Formula; Space group; Theory; Result
Cr2Eu5O12; C2/m, #12; DFT (r2SCAN); "first-neighbor distance r(Cr–O) 1.83 Å; first-neighbor distance r(Eu–O) 2.31 Å"
Cs2TlIn3F12; R-3m; DFT (r2SCAN); "first-neighbor distance r(In–F) 2.02 Å; first-neighbor distance r(Tl–F) 2.82 Å; first-neighbor distance r(Cs–F) 2.93 Å"